Q: What does r²SCAN+rVV10 give for ordered Cd0.5Hg0.5S (Pmc2_1, no. 26)?
A: The mean atomic volume is 25.3 Å3/atom.